DFT results

orthorhombic AuKO2(100) surface [Cmcm, No. 63], t_film = 8.7 Å; r2SCAN+D4; valence band maximum below the vacuum level 3.71 eV
tetragonal AlCd2AgO4(100) surface [I-42m, No. 121], t_film = 10.1 Å; PBEsol; valence band maximum below the vacuum level 6.80 eV
orthorhombic BeCsBr3(010) surface [Cmc21, No. 36], t_film = 14.2 Å; TM (remark: doubtful: the cells may differ in a second way, such as a distortion that only some of them made, so their differences needn't come from the stated change); valence band maximum below the vacuum level 6.42 eV
ScBiTe3, sheet; PBEsol (remark: doubtful); valence band maximum below the vacuum level 5.82 eV
Sc4GeO8 [C2/m], (100) surface, 10.1 Å film; r2SCAN+D3(BJ)-ATM; valence band maximum below the vacuum level 8.60 eV
K6O2Se [P-31m], (11-20) surface, 10.3 Å film; r²SCAN; valence band maximum below the vacuum level 1.95 eV
Hg2SeTe [Pmn21], (100) surface, 4.5 Å film; LAK; valence band maximum below the vacuum level 5.29 eV
AgAlO2, (100) film, about 11 Å thick, with Au for the outermost Ag; HSE12+SOC; valence band maximum below the vacuum level 6.92 eV
Ag2TeS2Se [Cmc21], (010) surface, 4.2 Å film; LDA; valence band maximum below the vacuum level 5.31 eV
tetragonal ordered CdSe0.8Te0.2(100) surface [I-4, No. 82], t_film = 9.7 Å; LDA; valence band maximum below the vacuum level 5.67 eV
ZrHfS2Se2, 2D slab; SOGGA; valence band maximum below the vacuum level 5.84 eV
monoclinic Ti2GeO6(001) surface [C2/c, No. 15], t_film = 10.1 Å; LDA; valence band maximum below the vacuum level 7.64 eV